Simulation summary

Within r2SCAN+rVV10, Hg₂SiSe₄ in I4̄2m is found to have a density of 6.46 g/cm³, an energy above competing phases of 15 meV/atom and a cohesive energy of 2.80 eV/atom.
Bi2Te in P-3m1 was studied in rev-vdW-DF2, where its density equals 8.58 g/cm³, its energy above competing phases equals 9 meV/atom and its states at Fermi level equals 0.05 per eV per atom.